Computed values

Formula, Space group, System, Theory, net spin magnetization summed over all C sites [electrons], net spin magnetization summed over all La sites [electrons], net spin magnetization summed over all O sites [electrons]
hexagonal La2O3, P-3m1, "C on O's site, charge -1, spin 1/2, on the O site with 6 La at a mean 2.73 Å, about D3d symmetry", DD-PBE0 on HSE06 geometries, 0.80, 0.13, 0.08